First-principles data

[rev-vdW-DF2] bilayer of SnSSe (S-Sn-Se from the bottom) on SnSSe (Se-Sn-S from the bottom) in AcB CbA stacking, sites lettered from the bottom, anions in capitals (remark: not checked against measurements; sensitive to the choice of valence shells): spacing of the atomic planes bounding the van der Waals gap = 2.997 angstrom
[optB86b-vdW] bilayer of GaSe-type GaInS2 (S-In-Ga-S from the bottom) on GaSe-type GaInS2 (S-Ga-In-S from the bottom) in AbbA BccB stacking, sites lettered from the bottom, anions in capitals (remark: not checked against measurements): spacing of the atomic planes bounding the van der Waals gap = 3.008 angstrom, electrostatic potential difference (vacuum above minus vacuum below) = -3.3 mV, interlayer C-mode frequency (rigid-layer approximation) = 14.8 cm^-1, interlayer breathing mode frequency in the rigid-layer approximation = 28.0 cm^-1, interlayer electrostatic potential difference (top minus bottom, averaged over each layer's atoms) = -3.1 mV
[r2SCAN+rVV10] 2L MoSi2N4 (parallel, AbBcBbA BcCaCcB), at +2% biaxial strain, sites lettered from the bottom, anions in capitals (remark: not checked against measurements): spacing of the atomic planes bounding the van der Waals gap = 2.987 angstrom, electrostatic potential difference (vacuum above minus vacuum below) = 161.3 mV, interlayer C-mode frequency (rigid-layer approximation) = 19.6 cm^-1, interlayer breathing mode frequency in the rigid-layer approximation = 34.1 cm^-1, interlayer electrostatic potential difference (top minus bottom, averaged over each layer's atoms) = 157.8 mV, bottom-to-top interlayer electron transfer Δn = -3.31 ×10¹² cm⁻²
[rev-vdW-DF2] AbC-AbC-stacked parallel GeI2 bilayer, sites lettered from the bottom, anions in capitals (remark: not checked against measurements; sensitive to the choice of valence shells): spacing of the atomic planes bounding the van der Waals gap = 3.359 angstrom
[LDA] Se-Ga-Ga-Te-Te-Ga-Ga-Se (bottom to top) Ga2SeTe bilayer of GaSe-type layers in AbbA BccB stacking, sites lettered from the bottom, anions in capitals (remark: not checked against measurements): spacing of the atomic planes bounding the van der Waals gap = 3.339 angstrom, electrostatic potential difference (vacuum above minus vacuum below) = -42.0 mV, interlayer C-mode frequency (rigid-layer approximation) = 14.3 cm^-1, interlayer breathing mode frequency in the rigid-layer approximation = 23.7 cm^-1, interlayer electrostatic potential difference (top minus bottom, averaged over each layer's atoms) = -44.6 mV
[LDA] bilayer of boron phosphide on WSSe (S-W-Se from the bottom) in AbA Bc stacking, sites lettered from the bottom, anions in capitals, strained to a common lattice (remark: not checked against measurements): spacing of the atomic planes bounding the van der Waals gap = 3.254 angstrom, electrostatic potential difference (vacuum above minus vacuum below) = 757.8 mV, interlayer C-mode frequency (rigid-layer approximation) = 32.4 cm^-1, interlayer breathing mode frequency in the rigid-layer approximation = 57.5 cm^-1
[r2SCAN+rVV10] ZrSSe-on-SnS2 bilayer, AbC AbC stacked, with the ZrSSe layer ordered S-Zr-Se upward, sites lettered from the bottom, anions in capitals, strained to a common lattice (remark: not checked against measurements): spacing of the atomic planes bounding the van der Waals gap = 3.011 angstrom, electrostatic potential difference (vacuum above minus vacuum below) = -15.1 mV, interlayer C-mode frequency (rigid-layer approximation) = 18.4 cm^-1, interlayer breathing mode frequency in the rigid-layer approximation = 33.7 cm^-1, bottom-to-top interlayer electron transfer Δn = -1.29 ×10¹² cm⁻²
[optB86b-vdW] bilayer of α-In2Se3-type Ga2Te3 (fourfold side up) on α-In2Se3-type Ga2Te3 (fourfold side down) midway between AbBcA BcAaB and AbBcA CaBbC stacking, sites lettered from the bottom, anions in capitals (remark: not checked against measurements; rough, as the gap is nearly or fully closed; a layer's own planes slip at some shifts, so it may keep its form only by symmetry; sensitive to the choice of valence shells): spacing of the atomic planes bounding the van der Waals gap = 2.950 angstrom
[r2SCAN+rVV10] AbC-AbC-stacked parallel CdI2 bilayer, sites lettered from the bottom, anions in capitals: spacing of the atomic planes bounding the van der Waals gap = 3.495 angstrom, interlayer C-mode frequency (rigid-layer approximation) = 11.3 cm^-1, interlayer breathing mode frequency in the rigid-layer approximation = 21.9 cm^-1
[optB86b-vdW] bilayer of H-MoSeTe (Se-Mo-Te from the bottom) on H-MoSeTe (Te-Mo-Se from the bottom) in AbA BaB stacking, sites lettered from the bottom, anions in capitals (remark: not checked against measurements; sensitive to the choice of valence shells): spacing of the atomic planes bounding the van der Waals gap = 3.133 angstrom
[LDA] monolayer of MgBr2 stacked on an identically oriented ZrSe2 monolayer in the AbC AbC arrangement, sites lettered from the bottom, anions in capitals, strained to a common lattice (remark: not checked against measurements): spacing of the atomic planes bounding the van der Waals gap = 3.016 angstrom, electrostatic potential difference (vacuum above minus vacuum below) = 179.1 mV, interlayer C-mode frequency (rigid-layer approximation) = 17.2 cm^-1, interlayer breathing mode frequency in the rigid-layer approximation = 33.4 cm^-1